DFT results

* Al1 K2 O6 Ta1 in Fm-3m, -4.5% uniaxial strain along [001]: SOGGA average volume per atom 11.6 Å³ per atom